[r2SCAN+rVV10] RbPb₂LaBr₈ [P2/m]: computed minimum vertical gap between the valence and conduction bands = 3.32 eV, bandgap calculated with spin–orbit coupling (SOC) = 2.77 eV
[GW (G0W0 from HSE06)] HgCdTe₂ [R3m]: computed minimum vertical gap between the valence and conduction bands = 0.79 eV, quasiparticle renormalization factor Z at the VBM = 0.76, quasiparticle weight at the conduction band minimum = 0.78
[HSE06] KCmO₂ [R3̄m]: computed minimum vertical gap between the valence and conduction bands = 4.05 eV, bandgap calculated with spin–orbit coupling (SOC) = 3.61 eV
[HSE06] Ac₂Ta₂O₇Cl₂ [C2/m]: computed minimum vertical gap between the valence and conduction bands = 4.54 eV, bandgap calculated with spin–orbit coupling (SOC) = 4.37 eV, computed E_g^dir (with SOC) = 4.48 eV
[HSE06] Sc₃SeI₄Cl₃ [P3m1]: computed minimum vertical gap between the valence and conduction bands = 2.71 eV, bandgap calculated with spin–orbit coupling (SOC) = 2.43 eV, computed E_g^dir (with SOC) = 2.43 eV
[GW (G0W0 from r2SCAN)] NaNb₃O₈ [Ibam]: computed minimum vertical gap between the valence and conduction bands = 3.94 eV, quasiparticle renormalization factor Z at the VBM = 0.75, quasiparticle weight at the conduction band minimum = 0.78, bandgap calculated with spin–orbit coupling (SOC) = 3.88 eV, computed E_g^dir (with SOC) = 3.94 eV
[HSE06] Eu₂SeI₂ [R3̄m]: computed minimum vertical gap between the valence and conduction bands = 1.97 eV
[HSE06] scheelite GdVO₄: computed minimum vertical gap between the valence and conduction bands = 4.48 eV
[HSE06] PbFeCl₅ [C2/c]: computed minimum vertical gap between the valence and conduction bands = 1.96 eV, bandgap calculated with spin–orbit coupling (SOC) = 1.89 eV
[r2SCAN+rVV10] CaInPuCl6 [P-31c]: computed minimum vertical gap between the valence and conduction bands = 1.10 eV, bandgap calculated with spin–orbit coupling (SOC) = 0.94 eV
[HSE06] Li₇N₂H [R3̄m]: computed minimum vertical gap between the valence and conduction bands = 2.43 eV, bandgap calculated with spin–orbit coupling (SOC) = 1.66 eV
[r2SCAN+rVV10] Fr₅Br₄Cl [Immm]: computed minimum vertical gap between the valence and conduction bands = 4.33 eV, bandgap calculated with spin–orbit coupling (SOC) = 4.13 eV, computed E_g^dir (with SOC) = 4.23 eV